When the band of the Ge-H stretch of GeH bonded to three Si (one mode per cell) at the reacting site before the step Cl* + H* → HCl(g) (at two top atoms that face each other across a trough (Ge-Cl and Ge-H)) on otherwise H-terminated Si(110) (1.3 nm² per periodic cell) is calculated with rev-vdW-DF2, the harmonic wavenumber is 2015 cm-1.
We ran GGA-PBEsol on the band of the bend of CH bonded to two C and Ru (mixed with the C-C stretch of CH bonded to two C and Ru; the 3rd highest in wavenumber of 5 such; 2 modes per cell) at the reacting site before the step O-Ru(C5H5)* + HCOOH → O-Ru(O2CH)* + CpH (earlier: RuCp2 binds at O-H and loses Cp as CpH) on alpha-cristobalite SiO2 (101) surface carrying 4.9 × 10¹⁴ single silanols/cm² (1.6 nm² per periodic cell) (remark: such values missed their lab check in r2SCAN+rVV10) and found that its harmonic wavenumber (intensity-weighted mean) is 1025 cm-1.
When the band of the rock of CH3 bonded to Si (mixed with the antisymmetric Si-C stretch of CH3 bonded to Si; the 3rd highest in wavenumber of 3 such; 3 modes per cell) at the reacting site after the step SiMe3Cl → SiMe3* + Cl* on clean (-111) surface of HfO2 in the monoclinic phase (1.3 nm² per periodic cell) is calculated with r2SCAN+rVV10 (remark: such values missed their lab check in r2SCAN+rVV10; the product may have lower forms), the harmonic wavenumber (intensity-weighted mean) is 685 cm-1 and the harmonic wavenumber with D in place of H is 546 cm-1.
When the band of the O-H stretch of weakly hydrogen-bonded OH bonded to Ga (one mode per cell) at the reacting site after the step H2O(g) → OH* + H* (at two bonded surface atoms (bare Ga and bare N)) on bare GaN(10-10) (1.3 nm² per periodic cell) is calculated with r2SCAN+rVV10 (remark: the product may have lower forms), the harmonic wavenumber is 3751 cm-1 and the harmonic wavenumber with D in place of H is 2731 cm-1.